crystal  space group  method  calculated band gap [eV]
PaO2Cl  P63/mmc  DD-r²SCANH with spin-orbit coupling  4.49